First-principles data

SrLa2InN (P4/mmm) by DFT-r2SCAN → density of states within about 0.4 eV of the Fermi level 0.516 states/eV per atom
cubic Co7Ga (No. 225) by PET-OMat-S (machine-learned potential) → shear modulus (Hill average) 74.40 GPa, Young's modulus (Hill average) 194.4 GPa, elastic constant C11 221.7 GPa, elastic constant C12 139.9 GPa, elastic constant C44 111.0 GPa, Poisson's ratio (Hill average) 0.306
tetragonal AgLa3Y2 (No. 123) by DFT-PBEsol → volume 30.9 Å³/atom
monoclinic W2Ta3 (No. 12), on the lattice of Nb2Ta3 by DFT-r2SCAN → density of states within about 0.2 eV of the Fermi level 0.885 states/eV per atom